First-principles data

Within DFT-PBE, Fe3AlH [Pm-3m] (magnetic moments reversed on every other (111) plane) (remark: doubtful: it includes the strain energy of another functional's geometry) is found to have an energy relative to the ferromagnetic start of 128.9 meV per Fe atom.
Within DFT (LDA), Pt3Al7 [Im-3m] (-3% biaxial strain in the (110) plane, other dimensions held) is found to have a density of states within about 0.4 eV of the Fermi level of 0.246 states/eV per atom and a mean in-plane stress, positive in tension of -11.08 GPa.
Within DFT-PBE, PbSi [Fm-3m] is found to have a density of 7.754 g/cm³, a mean distance to the nearest neighbour of 2.932 Å, a lattice constant a of 5.863 Å and a shortest distance from Pb to another atom of 2.932 Å.
Within non-SCC DFTB+LJ (tight binding), 3R-molybdenum disulfide is found to have a calculated band gap of 1.8 eV.
Within DFT-PBEsol, HfNbO4 [P-4m2] (uniaxial [001] strain of +2.4%) is found to have a lattice constant a of 3.533 Å, a lattice constant c of 5.159 Å, a density of 8.649 g/cm³, a mean distance to the nearest neighbour of 2.037 Å, a shortest distance from O to its first shell of neighbours of 2.027 Å and a longest distance from O to its first shell of neighbours of 2.620 Å.
WMoSTe3 [P3m1] was studied in DFT (LDA), where its calculated smallest direct gap equals 0.768 eV.
Within PBE0@PBE, Ga2AsBr [R3m] (+1% biaxial strain parallel to (0001), zero out-of-plane strain) (remark: doubtful: the step to a band edge, which was taken from another method's bands, may not hold here) is found to have a calculated band gap of 2.2 eV.
EuSnNP [P3m1] was studied in DFT-PBE, where its net moment equals 1.6 μB per atom.
Within rigid-ion Morse (force field), Ba2SrTi3O9 [Cmmm] (-2% biaxial strain parallel to (001)) is found to have an energy relative to the unstrained cell of 7.443 meV/atom and a mean in-plane stress, positive in tension of -4.882 GPa.
Within SevenNet-l3i5 (machine-learned potential), Cd6S5Te [P3m1] is found to have a lowest optical phonon at the zone centre (negative if imaginary) of 21.21 cm⁻¹.
Sr2TiRuO6 [P4/mmm] (pressure: 6 GPa) was studied in optB88-vdW (remark: doubtful), where its net moment equals 0.1 μB per atom.
PtAs2 [C2/c] (on the lattice of NiAs2) was studied in PET-OMat-S (machine-learned potential) (remark: without LO-TO splitting), where its top optical phonon equals 333 cm⁻¹.